Simulation summary

[DFT (r2SCAN)] Pd8Cd3Ga [P1, #1]: mean distance from Ga to its 12 nearest neighbours = 2.812 Å
[hybrid DFT (HSE06)] Ba2SrZn3O6 [C2]: bulk modulus = 93 GPa
[DFT (r2SCAN)] Fe2ZnAl [P4/mmm, #123], Ga_Al, substitution level 1/8: density of states within about 0.4 eV of the Fermi level = 0.547 states/eV per atom, spin polarisation near the Fermi level = -41.15 %, net spin moment of the cell = 36.56 μB, largest spin moment on one atom = 2.463 μB
[hybrid DFT (HSE06)] Sn5Ge6C [Cm], neutral C interstitial, 36-atom cell, from the pure elements (remark: doubtful: it includes the strain energy of another functional's geometry): formation energy = 1.3 eV
[DFT (PBEsol)] CdClI, sheet: ionization energy = 6.4 eV
[DFT (r2SCAN)] CuCd2GaS4 (010) [Cm, #8], slab thickness = 3.9 Å: surface energy = 0.3 J/m2
[OFR2] SrCa2LaIr [P4/mmm], Sc substituting for Sr, 16.7% Sc: density of states within about 0.4 eV of the Fermi level = 0.801 states/eV per atom
[r2SCAN+rVV10] La3MnGaS7 [P6_3, #173], As_S (site 1 of 3), substitution level 1/14 (remark: not the ground state): substitution energy = 3.1 eV
[hybrid DFT (HSE06)] MgSc2Au [P4/mmm], neutral Sc vacancy, 32-atom cell: density of states within about 0.4 eV of the Fermi level = 0.481 states/eV per atom
[DFT (r2SCAN)] Y2Pt9Ag [P4/mmm, #123], V_Y⁰, 24-atom supercell, elemental reference states: formation energy = 5.7 eV
[hybrid DFT (HSE06)] D024 ZrPt3 [P63/mmc], (0001) surface, 11.5 Å film: calculated band gap = 0.0 eV
[DFT (r2SCAN)] Ir3ZnGa2 (110) [P4/mmm, #123], slab thickness = 4.3 Å: density of states within about 0.2 eV of the Fermi level = 0.930 states/eV per atom
[rVV10] ZrSe3 [P21/m], Ir substituting for Se (site 3 of 3), 1 in 24: lattice constant a = 5.451 Å, lattice constant b = 3.790 Å, lattice constant c = 9.599 Å, mean distance from the doped site to its 4 nearest neighbours = 2.814 Å, change in volume per atom = -0.777 %
[r2SCAN+rVV10+SOC] Cu2HgSiS4 [Pmn2_1, #31], C_S (site 1 of 3), substitution level 1/16 (remark: doubtful: it includes the strain energy of another functional's geometry): substitution energy = 3.8 eV
[DFT (PBEsol)] NbVSi [Pnma, #62]: volume = 14 Å³/atom
[DFT (r2SCAN)] Hf2ZrTiSe8 [P3m1, #156]: calculated widest gap near the Fermi level = 0.286 eV, calculated gap between filled and empty levels = 0.286 eV